With r2SCAN, we obtain for an H that isn't a hydroxyl's at an O vacancy holding one H (charge 0; with one electron trapped on metals) in a-In-Zn-O (cation ratio In:Zn = 5:1) (remark: not checked against measurements; a learned potential made the glass; such forms are almost never the stable ones; most sites may ionize in a larger cell; some sites ionize in HSE06; some sites have a separate and much higher structure than the next lower charge's) a mean ¹H Fermi contact hyperfine coupling across 7 sites of 53 MHz, a lowest of 7 site values of the isotropic ¹H hyperfine parameter of 21 MHz, an isotropic part of the ¹H hyperfine tensor (highest value among 7 sites) of 94 MHz and a standard deviation (1σ) of the ¹H isotropic hyperfine coupling constant over 7 sites of 28 MHz.

Calculations on an H that isn't a hydroxyl's at an O vacancy holding one H (charge 0; with one electron trapped on metals) in amorphous In-Ga oxide (In:Ga = 1:5) with HSE06 on r2SCAN geometries (remark: not checked against measurements; a learned potential made the glass; such forms are almost never the stable ones; some sites may ionize in a larger cell; some sites aren't minima in HSE06; some sites have a separate and much higher structure than the next lower charge's) yield a mean ¹H Fermi contact hyperfine coupling across 25 sites of 42 MHz, a lowest of 25 site values of the isotropic ¹H hyperfine parameter of 2.0 MHz, an isotropic part of the ¹H hyperfine tensor (highest value among 25 sites) of 261 MHz, a standard deviation (1σ) of the ¹H isotropic hyperfine coupling constant over 25 sites of 61 MHz, a mean isotropic hyperfine coupling constant of ¹H over the 6 sites bonded to 1 Ga of 39 MHz and a mean isotropic hyperfine coupling constant of ¹H over the 9 sites bonded to 2 Ga of 25 MHz.

With HSE06 on r2SCAN geometries, we obtain for an H atom (neighbours Ga at 1.62 Å (which has 2 O), In at 2.06 Å (5 O); nearest O at 2.36 and 2.48 Å) at an O vacancy with one H 2.8 Å away (charge 0; as H on metal; the missing O was bonded to 2 In and 1 Ga; the metals nearest to the vacant site are Ga at 1.8 Å, Ga at 2.3 Å, In at 2.4 Å, Zn at 2.5 Å and In at 2.9 Å) in amorphous In-Ga-Zn-O (In:Ga:Zn = 4:2:3) (remark: not checked against measurements; a learned potential made the glass; it may ionize in a larger cell; this form is never the stable one in HSE06) a ¹H Fermi contact hyperfine coupling of 146 MHz, a principal hyperfine parameter A_ii of ¹H (smallest in magnitude) of 142 MHz, a principal ¹H hyperfine coupling constant of intermediate magnitude of 143 MHz and a principal value of A(¹H) with the largest magnitude of 153 MHz.

With LAK on r2SCAN geometries, we obtain for an H atom (neighbours Zn at 1.66 Å (which has 3 O), Zn at 1.81 Å (3 O); nearest O at 2.27 and 2.46 Å) at an O vacancy with one H 2.5 Å away (charge 0; as H on metal; the missing O was bonded to 2 In and 2 Zn; the metals nearest to the vacant site are In at 2.3 Å, Zn at 2.4 Å, Zn at 2.4 Å, In at 2.8 Å and Zn at 2.9 Å) in amorphous InGaZnO4 (remark: not checked against measurements; a learned potential made the glass; it may ionize in a larger cell; this form is never the stable one in HSE06) a ¹H Fermi contact hyperfine coupling of 18.5 MHz, a principal hyperfine parameter A_ii of ¹H (smallest in magnitude) of 17.9 MHz, a principal ¹H hyperfine coupling constant of intermediate magnitude of 18.1 MHz and a principal value of A(¹H) with the largest magnitude of 19.4 MHz.